Computed values

Compound, Symmetry, Case, Functional, Ionization energy [eV], experimental value
Y3LaO6(11-20) surface, "P3m1, no. 156", 5.6 Å film, DFT (PBEsol), 4.03, -
galena (lead(II) sulfide), "Fm-3m, no. 225", "(001) face, 6.0 Å film", AM05, 4.37, PbS (Fm-3m): ionisation energy = 5 eV (photoemission threshold)